Simulation summary

* thermal ALD of TiSi2 on Si-terminated C49-TiSi2(021) (axes a < c < b) from TiCpCl3, then SiH3N(CH3)2, doses: 10 Pa for 2 s then 100 Pa for 10 s, with 5 s purges: a mean-field microkinetic model on optB88-vdW//rev-vdW-DF2 (worse than guessing on published processes) (remark: this model missed its lab check; the model has no sink for the precursor's carbon, so any that stays limits growth; no growth of TiSi2, with solid C favoured; that may be false, as this functional puts deposition too far uphill) net growth per cycle (GPC) of Si at 100 °C 0.00 atoms/nm², net growth per cycle (GPC) of Ti at 100 °C 0.00 atoms/nm²
* monoclinic hafnia (P2_1/c, No. 14), complex formed by zirconium replacing hafnium and tin replacing hafnium (ZrHf–SnHf), charge -1, spin 1/2, about C1 symmetry, nucleus: O with 2 Hf at 2.01 to 2.10 Å and 1 Sn at 2.07 Å, 2.07 Å from the atom with the most spin: PBEsol on HSE06 geometries (remark: this charge is never the stable one) isotropic hyperfine parameter a for ¹⁷O -57.3 MHz, A_dip(¹⁷O) (A∥ = A_iso + 2A_dip) -9.23 MHz, CQ(¹⁷O) -2.01 MHz, N↑ − N↓ in the atom's Voronoi cell 0.063 electrons
* aqueous conversion of [Ga(C6H6NO6)(H2O)2] (octahedral, singlet, ligand bound by 1 amine N and 3 carboxyl O) to [Ga(C6H6NO6)(H2O)] (trigonal bipyramidal, singlet, ligand bound by 1 amine N and 3 carboxyl O), balanced by liquid water; ligand, in any protonation state: nitrilotriacetate: LC-ωPBE-D3(BJ)/SMD//B3LYP-D4 with no outer waters (remark: not checked against measurements) ΔG°(25 °C) 6.6 kJ/mol
* bixbyite yttria, oxygen-vacancy-assisted migration of oxygen-site carbon, path: the lowest for long-range travel, charge -2: PBEsol (remark: a rival form or path lies close; not checked against measurements) lowest eigenvalue of the saddle-point elastic dipole tensor relative to the orientation-averaged ground state (positive for lattice expansion) -0.1 eV, middle principal value of the elastic dipole difference between the transition state and the orientational average of the ground state, positive for expansion 4.0 eV, largest principal value of the saddle-point elastic dipole tensor relative to the orientationally averaged ground-state dipole tensor (positive for lattice expansion) 12.9 eV
* (2×1)-reconstructed Si(100) surface with each dimer atom capped by a single F, etch step Br2(g) → Br (on a further Si) + Br (on a further Si), with the surface's Si-Si parted (the first reaction of Br2 near the Si-Si back bond of (*Si)SiF3; once the site has reacted with 2 F2), 1.18 nm² slab model: rev-vdW-DF2//r2SCAN+rVV10 (remark: not checked against measurements) binding energy of the reactant to the surface (negative if bound) -0.24 eV, E_rxn (product minus isolated reactants) -2.52 eV
* amorphous In-Zn oxide (In:Zn = 1:2), O atom (bonded to 2 In and 2 Zn; 3.37 Å from the defect) at interstitial H (charge +1; as a hydroxyl; nearest metals Zn at 2.3 Å, In at 2.7 Å, Zn at 2.8 Å, In at 2.9 Å and Zn at 3.0 Å): r²SCAN (remark: such values missed their lab check; a learned potential made the glass; includes a lasting rearrangement of the glass) nuclear quadrupole coupling constant C_Q of ¹⁷O 1.69 MHz, EFG asymmetry parameter η 0.35
* gas-phase insertion TaH3Cp2 + SiCl2 → TaH2(SiHCl2)Cp2: PBE0-D3(BJ)//ωB97X-D3(BJ) (remark: the same calculation in ωB97M-V missed its lab check on transition metals' reaction enthalpies) enthalpy of reaction at 298 K -237.3 kJ/mol
* bixbyite In2O3 exposing an adsorbate-free (111) plane, F atom (in FXe; bonded to Xe) of reacted XeF2 (split into FXe (on O) and F (on In)), surface coverage 0.56 nm⁻²: r2SCAN ΔSCF on r2SCAN+rVV10 geometries (remark: not checked against measurements; other products may be lower) initial-state contribution to the fluorine 1s chemical shift from fluorine bonded to xenon in XeF2 vapour -0.84 eV
* the reaction Rh(CH2CHCHCH2)(Cp)* + O* → Rh(CH2CHCCH2)(Cp)* + OH* on Rh(211) precovered with 7.9 O per nm², 1.78 nm² cell: RPBE//rev-vdW-DF2 (remark: the layer rearranges into a higher form than its reference, and a lower one may exist; the barrier may be too high, as the path starts above the reactants' lowest state) activation barrier from reactants adsorbed at infinite separation 1.94 eV
* Ge4Se3S (P-1, No. 2), chromium replacing germanium (CrGe), ordered alloy, Wyckoff position 2i with 1 S and 2 Se neighbors at an average distance of 2.53 Å: r2SCAN+rVV10 with HSE06 band edges (remark: this method missed its lab check) max. stable charge state q 1 e, q_min (lowest stable charge state) -1 e
* amorphous gallium zinc oxide with an atomic Ga:Zn ratio of 2:1, Zn atom (bonded to 4 O and 1 H; to 4 O without the defect; 1.75 Å from the defect) at interstitial H (charge -1; as H on metal; nearest metals Ga at 1.7 Å, Zn at 1.8 Å, Ga at 2.2 Å, Zn at 3.0 Å and Ga at 3.1 Å): HSE06 on r2SCAN geometries (remark: such values missed their lab check; a learned potential made the glass; usually not the lowest form at this charge) ⁶⁷Zn quadrupolar coupling constant C_Q -9.7 MHz
* amorphous In-Ga-Zn-O (In:Ga:Zn = 3:2:1), In atom (neighbours O at 2.04, 2.10, 2.10, 2.12, 2.37 and 2.50 Å; nearest metal Zn at 3.05 Å; 2.33 Å from the defect) at interstitial H (charge +1; as a hydroxyl; nearest metals In at 2.3 Å, In at 2.5 Å, In at 2.6 Å, Zn at 2.7 Å and In at 2.8 Å): HSE06 on r2SCAN geometries (remark: such values missed their lab check, which had only other elements; a learned potential made the glass) C_Q (e²qQ/h) of ¹¹⁵In -240 MHz, EFG asymmetry parameter η 0.89